When a single S-for-Si substitution 2.6 Å under the mixed Si–Ti termination of Ti5Si3(0001) is calculated with RPBE on rescaled rev-vdW-DF2 geometries (remark: the same calculation in rev-vdW-DF2 missed its lab check on pure metals; reference state: not fully relaxed), the seg. energy (ref. like site at depth 5.1 Å, negative favors this site) is -0.02 eV.

When an O atom (bonded to 1 In, 2 Ga and 1 Zn; 3.44 Å from the defect) at interstitial H (charge +1; as a hydroxyl; nearest metals Zn at 2.4 Å, Ga at 2.4 Å, Zn at 2.6 Å, In at 2.7 Å and Ga at 2.8 Å) in amorphous oxide with a metal composition of In:Ga:Zn = 1:1:4 is calculated with r2SCAN (remark: not checked against measurements; a learned potential made the glass; includes a lasting rearrangement of the glass; without the cell's charged background, about 0.2 eV higher per unit of positive charge; with the core hole its sign may differ), the initial-state ΔBE(O 1s) vs. the O mean in the defect-free film is -0.09 eV and the defect-induced initial-state shift in the O 1s binding energy of the same atom is 0.04 eV.

When CH2CCHC adsorbed on Ir(111) with an N precoverage of 3.9 nm⁻² (1.03 nm² of surface per periodic cell) is calculated with RPBE//rev-vdW-DF2 (remark: the same calculation in rev-vdW-DF2 missed its lab check on clean surfaces), the reaction energy of formation from gaseous CH4 and gaseous H2 is 5.91 eV and the coverage-induced change in adsorption energy from the clean surface (positive if weaker) is 0.86 eV.

When a chlorine adatom on copper (110) is calculated with transition-state theory on RPBE with r2SCAN+rVV10's prefactor (remark: the same calculation in r2SCAN+rVV10 missed its lab check on barriers), the single-path hopping rate in the most favorable direction at 25 °C is 4.8e+07 s⁻¹, the single-path hopping rate in the most favorable direction at 100 °C is 4.5e+08 s⁻¹, the single-path hopping rate in the most favorable direction at 250 °C is 5.8e+09 s⁻¹ and the single-path hopping rate in the most favorable direction at 400 °C is 2.4e+10 s⁻¹.

When the aqueous-phase Si-O bond-breaking reaction between the H2F3⁻ anion and Si(OH)F2-OH (3 extra explicit H2O, [etchant] = 1 M, associative pathway) is calculated with LC-ωPBE-D3(BJ)/SMD//B3LYP-D4 (remark: this method missed its lab check), the Gibbs free energy of the reactant complex relative to the separated reactants at 25 °C is 11.1 kJ/mol, the Gibbs free energy of the first transition state (Si-F bond formation and H transfer) relative to the separated reactants at 25 °C is 33.1 kJ/mol, the ΔG of the first intermediate (adduct) vs. separated reactants at 25 °C is -3.0 kJ/mol, the ΔG of TS2 vs. separated reactants (H transfer, 25 °C) is 13.4 kJ/mol, the G(INT2, adduct) − G(separated reactants) at 25 °C is 4.6 kJ/mol and the relative Gibbs energy of TS3 (Si-O scission, 25 °C, separated reactants = 0) is 29.8 kJ/mol.

We ran RPBE//rev-vdW-DF2 on the reaction (Cp)* → cyclo[CCHCHCHCH]* + H* on Sc/Si-terminated ScSi(010) (axes c < a < b) (remark: not checked against measurements) and found that its reaction energy at infinite separation of the adsorbed species is 0.47 eV.

When hafnium interstitial in amorphous HfO2 (Fermi level in the centre of the gap) is calculated with r2SCAN+rVV10 on r2SCAN geometries (remark: not checked against measurements; a learned potential made the glass), the energetically favoured charge state is 4 e.

When an O vacancy paired with an O vacancy (V_O–V_O) in beta-Ga2O3 [C2/m] (charge +1, spin 1/2, on the O site with 3 Ga at a mean 1.91 Å and the O site with 3 Ga at a mean 1.87 Å, about C1 symmetry, nucleus: Ga with 3 O at 1.87 to 1.91 Å and 1 Ga at 2.56 Å, 2.56 Å from the atom with the most spin) is calculated with PBEsol on HSE06 geometries (remark: this charge is never the stable one), the ⁶⁹Ga nuclear quadrupole coupling eQV_zz/h is 27.2 MHz and the N↑ − N↓ in the atom's Voronoi cell is 0.126 electrons.

When the reaction Rh(CH2CHCHCH2)(Cp)* + H* → Rh(CH2CHCHCH2)* + CpH* on Rh(111) precovered with 12.7 H per nm² (1.57 nm² cell) is calculated with optB88-vdW//rev-vdW-DF2 (remark: the same calculation in rev-vdW-DF2 missed its lab check on clean surfaces' barriers; the clean surface's value is doubtful; the barrier may be too low, as DFT didn't follow the whole path; the clean surface's cell may differ in width), the ΔΔE_TS (covered − clean, each vs. gas phase) is 0.23 eV.

We ran r2SCAN+rVV10 on the band of the C-H stretch of CH3 bonded to N (mixed with the antisymmetric C-H stretch of CH3 bonded to N; the 2nd highest in wavenumber of 3 such; one mode per cell) at the reacting site after the step O-H* + Hf(NMe2)4 → O-Hf(NMe2)3* + HNMe2 on (10-10) surface of AlN with one OH group bonded to each outermost aluminum and one hydrogen atom to each outermost nitrogen (cell covering 0.9 square nanometres) (remark: not checked against measurements; noisy force constants; the product may have lower forms) and found that its absolute IR intensity A per cell (E-field perpendicular to the surface) is 57 km/mol.

We ran HSE06 on r2SCAN geometries on a Zn atom (neighbours O at 1.93, 1.96, 1.99 and 2.04 Å; nearest metal Ga at 2.97 Å; 2.04 Å from the defect) at an O vacancy (charge +2; the missing O was bonded to 1 In and 2 Zn; nearest metals Zn at 2.0 Å, In at 2.2 Å, Zn at 2.4 Å, Ga at 2.7 Å and Ga at 2.7 Å) in amorphous InGaZnO4 (remark: such values missed their lab check; a learned potential made the glass) and found that its ⁶⁷Zn quadrupolar coupling constant C_Q is 23.6 MHz and its η_Q is 0.44.

When an O atom (of a hydroxyl; neighbours Zn at 2.03 Å (which has 4 O), Zn at 2.07 Å (5 O), Zn at 2.24 Å (4 O); H at 0.993 Å; 0.99 Å from the defect) at interstitial H (charge -1; as a hydroxyl; nearest metals Zn at 2.2 Å, Zn at 2.3 Å, Zn at 2.3 Å, Zn at 2.4 Å and Zn at 2.5 Å) in amorphous gallium zinc oxide with an atomic Ga:Zn ratio of 1:5 is calculated with LAK ΔSCF on r2SCAN geometries (remark: a learned potential made the glass; it may ionize in a larger cell; metals trap two of the electrons, and in HSE06 such forms are almost never as stable as charge +1; without the cell's charged background, about 0.2 eV higher per unit of positive charge), the O 1s XPS binding energy shift vs. the mean over O atoms in the defect-free film is 0.84 eV.

When the gas-phase insertion CoCl2 + SiF2 → Co(SiClF2)Cl is calculated with transition-state theory with Eckart tunneling on ωB97M-V//ωB97X-D3(BJ) (remark: this method missed its lab check on rates; in ωB97M-V at 300 °C it's limited by collisions, so only an upper bound; overstated, as the saddle lies below the reactants; may be far slower at low pressure), the decadic logarithm of the reaction rate constant in cm³ per molecule per second at 100 °C in the high-pressure limit is -9.5, the decadic logarithm of the reaction rate constant in cm³ per molecule per second at 200 °C in the high-pressure limit is -9.4, the decadic logarithm of the reaction rate constant in cm³ per molecule per second at 300 °C in the high-pressure limit is -9.4 and the decadic logarithm of the reaction rate constant in cm³ per molecule per second at 400 °C in the high-pressure limit is -9.4.

We ran HSE06 on r2SCAN geometries on an O atom (bonded to 1 In, 1 Ga and 1 Zn; 2.79 Å from the defect) at an O vacancy (charge 0; the missing O was bonded to 1 Ga and 3 Zn; nearest metals Zn at 1.6 Å, Ga at 1.7 Å, Zn at 2.3 Å, Zn at 2.5 Å and In at 3.2 Å) in amorphous oxide with a metal composition of In:Ga:Zn = 3:2:1 (remark: such values missed their lab check; a learned potential made the glass) and found that its C_Q (e²qQ/h) of ¹⁷O is 4.16 MHz.

We ran RPBE on Sb substituting for Si at the coincidence interface of Si-terminated NiSi2(111) with Si-terminated 3C-SiC(111) (one solute atom per 1.13 nm², matched at 9:13 surface cells, rotated by 13.9°, SiC strained by 2.9% and 2.9%) (remark: the same calculation in r2SCAN missed its lab check; an idealized interface, with no sites tried inside the SiC; the conductor would break within itself first; includes a transfer of charge that parted faces wouldn't have) and found that its ΔW_sep per solute atom (Rice-Wang), solute on the SiC fracture surface, negative for embrittlement is -2.67 eV.

We ran r2SCAN+rVV10 on hexafluoroacetylacetone (enol) adsorbed on Si(111), with one Cl on each top Si atom (intact molecule, surface coverage 0.87 nm^-2) and found that its net charge of the adsorbed species by Bader partitioning is -0.02 e and its change in vacuum level on adsorption is 0.05 eV.

We ran r2SCAN+rVV10 on the band of the C-O stretch of CO bonded to Mo (the lower in wavenumber of 2 such; 4 modes per cell) at the reacting site after the step Mo(CO)6 → Mo(CO)5* + CO* on clean Al(111) surface (cell covering 1.1 square nanometres) (remark: not checked against measurements; the product may have lower forms) and found that its absolute IR intensity A per cell (E-field perpendicular to the surface) is 63 km/mol.

When CH3OH* → CH2OH* + H* on Ru(0001) precovered with 2.9 tmm nm⁻² (1.02 nm² cell, tmm: trimethylenemethane) is calculated with rev-vdW-DF2 (remark: not checked against measurements), the reaction energy at infinite separation of the adsorbed species is 0.19 eV.

We ran r2SCAN on r2SCAN+rVV10 geometries on reacted SiMe3(NHSiMe3) (split into C3H9Si (on Si) and C3H10NSi (on Si)) on pristine NiSi(010) in the Pnma setting with b as the smallest lattice parameter (at a coverage of 0.44/nm²) (remark: the thin slab distorts; the surface is metastable, as it has a lower form; other products may be lower) and found that its surface work function in the presence of the adsorbate is 4.30 eV.

We ran HSE06 on P substituting for the Si of a Si dangling bond with three N back-bonds near the interface of Si3N4 on the polar faces of Al0.25Ga0.75N (Al0.25Ga0.75N(000-1)/a-Si3N4, N face, interface 2, distance 5.1 Å into a-Si3N4) (remark: one site in one model; this method missed its lab check) and found that its P-31 isotropic hyperfine constant (A_iso) on the maximum-spin atom, charge state -1 is 72.9 MHz.

When MgZnO2 (Pmc21) with Ta replacing 6.25% of the Mg atoms, i.e. 1.3×10²¹ Ta atoms per cm³ (ordered alloy, periodic array of neutral dopants, at the undoped r2SCAN lattice, site symmetry 1, no spin-orbit coupling) is calculated with TASK on r2SCAN geometries (remark: not checked against measurements; another form is close in energy, and other methods may prefer it), the doping-induced shift of the lowest sublevel of the split valence band edge is -0.188 eV, the spectral weight w of the lowest-lying state split from the VB edge is 21 %, the valence band edge shift due to doping (second split component from the bottom) is 0.040 eV and the share of the valence-band-edge spectral weight in the second-lowest split level is 53 %.

When the reaction N-H* + Si2H6 → N-SiH2(SiH3)* + H2 (first ligand exchange) on β-Si3N4(0001) terminated with 6.0 NH2 and 6.0 NH groups per nm² (calculated in a cell of 1.50 square nanometers) is calculated with transition-state theory on HSE06-D3(BJ)//r2SCAN+rVV10 with a CCSD(T) cluster correction (remark: r2SCAN+rVV10 missed its lab check on barriers), the log10(r/s⁻¹) per free site from the gas at 1 Torr and 100 °C is -13.8, the log10(r/s⁻¹) per free site from the gas at 1 Torr and 200 °C is -10.6, the log10(r/s⁻¹) per free site from the gas at 1 Torr and 300 °C is -8.5, the log10(r/s⁻¹) per free site from the gas at 1 Torr and 400 °C is -7.0, the log10 of the first-order rate constant in s⁻¹ for barrier crossing from the adsorbed state at 100 °C is -8.0 and the log10 of the first-order rate constant in s⁻¹ for barrier crossing from the adsorbed state at 200 °C is -3.8.

We ran ωB97M-V/C-PCM//B3LYP-D4 on Si-H bond oxidation by H2SO5 in water (SiGe cluster model SiH(GeH3)2-H) (microsolvated by 3 additional waters, 1 M etchant with its components preassociated, oxidation in a single step) (remark: this method missed its lab check; the change with temperature is unreliable; B3LYP-D4 and ωB97M-V disagree, so the saddle may be misplaced; probably too high, as this functional overestimates saddles with a long O-O bond) and found that its per-bond log10 TST rate (rate in s⁻¹) for 1 M preassociated etchant at T = 80 °C is -13.1 and its per-bond log10 TST rate (rate in s⁻¹) for 1 M preassociated etchant at T = 130 °C is -10.9.

We ran r2SCAN on HSE06 geometries on In on the Ga site paired with Fe on the Ga site (In_Ga–Fe_Ga) in GaN (charge +1, spin 2, about Cs symmetry, nucleus: Ga with 4 N at 1.93 to 1.96 Å, 3.22 Å from the atom with the most spin, mean of 2 alike) (remark: the isotropic part lacks core polarization; in a test radical the isotropic part was over 25% off the all-electron value) and found that its ⁶⁹Ga isotropic hyperfine coupling is 12.0 MHz and its ⁶⁹Ga anisotropic hyperfine parameter b (A∥ = a + 2b) is 1.56 MHz.

We ran HSE06 on a Si dangling bond (backed by three O) near the interface of SiO2 on Si0.5Ge0.5(001) strained to Si (3.6 Å into the amorphous SiO2 from interface 2, total charge 0, reaction: Si• + NH3 → Si-NH2 + H) (remark: one path at one site in one model; the bonds that change differ from those named; an end point may not be fully relaxed; more than one step, with one saddle converged; not checked against measurements) and found that its E_TS relative to neutral DB + NH3(g) is 0.17 eV.

We ran r2SCAN on Hf0.5Zr0.5O2 (polar orthorhombic, No. 29) doped with La on 6.25% of cation sites and Cl on 3.12% of anion sites (σ = 0, Hf15Zr15La2O62Cl2 SQS (one configuration), homogeneous P reversal through Pbcm, O anions traversing the metal planes) (remark: the same calculation in r2SCAN+rVV10 missed its lab check; real films switch at far lower fields) and found that its ideal coercive field from the steepest point of the switching energy profile, forward is 13.8 MV/cm and its backward intrinsic coercive field (maximum-slope estimate from the switching path) is 12.6 MV/cm.

When the etch step (*O)SiF3 + HF(g) + NH3(g) → *OH + NH3(g) + SiF4(g) (HF breaking the last Si-O back bond, with NH3 as the proton's relay; once the site has reacted with 2 HF) on NH2-terminated α-cristobalite SiO2(101) at 4.9 NH2 nm⁻² (computational cell spanning 1.63 nm² in the surface plane) is calculated with r2SCAN+rVV10 (remark: not checked against measurements; a better way to the gas may need less; the surface is metastable, as it has a lower form), the energy cost of releasing both volatile products from the surface into the gas phase is 1.26 eV.

When the reaction Sc(Me-amd)Cp2* → Sc(cyclo[CCHCHCHCH])(Me-amd)(Cp)* + H* on Al/Sc-terminated Al3Sc(111) precovered with 6.9 H per nm² (2.03 nm² cell, Me-amd: N,N'-dimethylacetamidinate) is calculated with r2SCAN+rVV10//rev-vdW-DF2 (remark: the same calculation in rev-vdW-DF2 missed its lab check on clean surfaces' barriers; the surface itself rearranges; the search may have missed a lower arrangement of the layer), the reaction barrier measured from the adsorbed reactant is 1.36 eV and the transition-state energy relative to the gas-phase reactant is 0.43 eV.

We ran r2SCAN molecular dynamics on one impact of a neutral 25 eV He atom on bare W(100) (incident along the normal, on a line that passes 1.45 Å from W at the top and 1.35 Å from W 1.5 Å below the top, slab at 0 K, depths below the host's highest atom, negative above it) (remark: one trajectory, not a mean) and found that its depth of the projectile at t = 12.1 fs is 0.71 Å, its depth of the projectile at t = 14.4 fs is 1.33 Å, its depth of the projectile at t = 25.6 fs is 4.12 Å, its depth of the projectile at t = 56.6 fs is 4.40 Å, its depth of the projectile at t = 134.8 fs is 5.22 Å and its depth of the projectile at t = 258.9 fs is 5.07 Å.

When an O atom (of a hydroxyl; neighbours In at 2.22 Å (which has 5 O), Ga at 2.22 Å (6 O), In at 2.43 Å (6 O); H at 0.971 Å; 0.97 Å from the defect) at interstitial H (charge +1; as a hydroxyl; nearest metals In at 2.6 Å, Ga at 2.6 Å, In at 2.7 Å, In at 2.8 Å and In at 3.5 Å) in amorphous In-Ga oxide (In:Ga = 2:1) is calculated with LAK on r2SCAN geometries (remark: such values missed their lab check; a learned potential made the glass), the C_Q (e²qQ/h) of ¹⁷O is -6.60 MHz and the η_Q is 0.44.

When F on O's site next to F on O's site in monoclinic ZrO2 [P21/c] (charge +1, spin 1/2, on the O site with 3 Zr at a mean 2.09 Å and the O site with 3 Zr at a mean 2.09 Å, about C1 symmetry, nucleus: Zr with 7 O at 2.07 to 2.27 Å, 3.28 Å from the atom with the most spin) is calculated with PBEsol on HSE06 geometries, the N↑ − N↓ in the atom's Voronoi cell is 0.117 electrons.

We ran HSE06 + transition-state theory with a kT/h prefactor on a Si dangling bond (backed by three Si, a centre of the Pb family) near the interface of SiO2/Si0.75Ge0.25(110) interface with the Si0.75Ge0.25 strained to Si (0.9 Å into the Si0.75Ge0.25 from interface 1, total charge +1, reaction: Si-H → bare Si + H in a nearby bond) (remark: one path at one site in one model; this method missed its lab check) and found that its log10 k_−1 (k_−1 in s⁻¹, reverse step, ZPE-corrected) at 125 °C is 4.5 and its log10 k_−1 (k_−1 in s⁻¹, reverse step, ZPE-corrected) at 400 °C is 8.2.